Crystal, Space group, Theory, Mean electron mass [m_e]
Al2InSbAs2, "Cm, No. 8", PBEsol+D3(BJ), 0.06